r2SCAN gives ordered BaHf0.75Zr0.25S3 in P-1, no. 2 (ε_[001] = -3%, uniaxial) a hole effective mass (harmonic mean over directions) of 0.418 mₑ, a strain energy per atom of 9.060 meV per atom and a tension-positive uniaxial stress of -3.994 GPa. PBE gives a 2D sheet of C (+2% in-plane uniaxial strain perpendicular to the shortest lattice vector) a vacuum work function of 4.48 eV. GW (G₀W₀@PBE) predicts that tetragonal TiBaO3 (+1% biaxial strain parallel to (001)) has a calculated min. direct gap of 3.501 eV. As measured, unstrained TiBaO3 (P4mm) has a smallest direct gap of 3.05 eV (298 K, optical absorption). r2SCAN+D4 predicts that a sheet of Ga4TeSeS2 has a wavenumber of the lowest-lying optical phonon at the Brillouin zone centre (negative if imaginary) of 58.00 cm-1. LDA predicts that ordered W0.5Mo0.5N in P-3m1, no. 164 (+1% biaxial strain parallel to (0001)) has an electronic density of states near the Fermi level (within about 0.2 eV) of 0.417 states/eV per atom and a ⟨v_F⟩ of 7.571 10⁵ m/s. PBE predicts that AlGa2N3 in P3m1, no. 156 has a hole effective mass (harmonic mean over directions) of 0.487 mₑ. PBEsol gives AlScSb2 in P3m1, no. 156 (at 4 gigapascals) an atomic volume of 30.0 A^3/atom. PBEsol gives NiPr2O4 in I4/mmm, no. 139 a ΔE_f of -2.80 eV per atom.